Calculations on rhombohedral YOF (R-3m) with r2SCAN+U, at the ground state's structure yield a predicted Ce³⁺ 5d level position below the host CBM of 0.69 eV.

Calculations on LaIr2Si2 (I4/mmm) with DFT-PBEsol yield a G of 107 GPa and a Young's modulus E of 264 GPa.

Calculations on the (01-1) surface of (C3AsN3F8)3(C3AsN3IF7) (P1) with r2SCAN+rVV10 yield a surface energy of 0.11 J/m^2.

With DFT-r2SCAN, we obtain for Lu2BeS4 (Pnma) a formation energy of -1.99 eV/atom.

Calculations on NaY3GeS3 (I4132) with DFT-r2SCAN yield a density of 4.13 g/cm³, a ΔE vs. competing phases of 13 meV atom⁻¹ and an E_coh per atom of 5.20 eV/atom.

Calculations on CaNi9Al9 (R3m) with DFT-r2SCAN yield a total magnetic moment per atom of 0.00 μB/atom.

With r2SCAN, with faces that a learned potential relaxed and DFT didn't, we obtain for La2O3 (R-3m) a 5 nm particle formation energy from slabs optimized with a machine learning potential rather than DFT of -3.515 eV/atom.

With r2SCAN+rVV10, we obtain for Ca3HfP2Se2 (Cmmm) an atomic volume of 23.1 Å³/atom.

Calculations on NiFeTe (R3m) with DFT-r2SCAN yield a G of 41 GPa and a Young's modulus E of 108 GPa.

Calculations on Ca3WO6 (R3) with DFT-HSE06 yield a total magnetic moment per atom of 0.00 μB/atom.

Calculations on LaNi2Al3 (Cmcm) with r2SCAN, from the Fermi surface yield a directionally averaged Drude plasma energy of 3.22 eV.

Calculations on Ca2Ge (Pnma) with DFT-r2SCAN yield a total magnetic moment per atom of 0.00 μB/atom.

Calculations on ordered CoGa0.25Al0.75 (Im-3m) with r2SCAN, from the Fermi surface yield a directionally averaged Drude plasma energy of 4.25 eV.

With DFT-r2SCAN, we obtain for PtSbTe (P213) a G of 43 GPa and a Young's modulus E of 113 GPa.

With DFT-r2SCAN, we obtain for ZrNi2Cu3 (Imm2) a total magnetic moment per atom of 0.00 μB/atom.

With DFT-PBEsol, we obtain for the Hf5Ta2C6O2(0001) surface (P-3m1) a surface energy of 0.01 J/m^2.

Calculations on La3Sb5O12 (I-43m) with DFT-r2SCAN yield a self-trapping energy EST of a hole of 0.82 eV and a hole polaron level depth (ε_pol − E_VBM) of 1.80 eV.

Calculations on LaMgSiPS6 (R3) with DFT-r2SCAN yield a density of 2.80 g/cm³, a ΔE vs. competing phases of 122 meV atom⁻¹ and an E_coh per atom of 4.34 eV/atom.

With r2SCAN+rVV10, we obtain for LiMg7Hg7MoSe8S8 (Pm) a density of 5.28 g/cm³, a ΔE vs. competing phases of 165 meV atom⁻¹ and an E_coh per atom of 3.07 eV/atom.

With r2SCAN+U, we obtain for Ni8Cr2O11 (P-3) a largest local moment of 2.45 μB, a volume magnetization μ0M of 0.00 T and a lowest energy among non-FM spin configurations, referenced to FM of -85 meV per magnetic atom.

With r2SCAN+rVV10, we obtain for RaPo (Fm-3m) a total magnetic moment per atom of 0.00 μB/atom.

With RPA, on RPBE's structures, we obtain for the Rh2Bi(001) surface (Pnma) (sites: 1) an adsorption energy of OH in the random phase approximation of 0.08 eV.

Calculations on the (10-10) surface of Ni3Sn (P63/mmc) with RPBE yield an oxygen adsorption energy calculated with the RPBE functional of 0.81 eV, an E_ads of OH (RPBE) of 0.32 eV and a ΔE(*O) − ΔE(*OH) (GGA-RPBE) of 0.50 eV.

Calculations on Ba24Co7O36(NO4) (P-4m2) with r2SCAN+U yield an atomic volume of 17.1 Å³/atom.